r²SCAN predicts that Ca₂YNbO₆ (No. 14) has a work of adhesion to Al(001) by r2SCAN of 0.98 J/m² and a wetting ratio with Al(001) by r2SCAN of 0.46.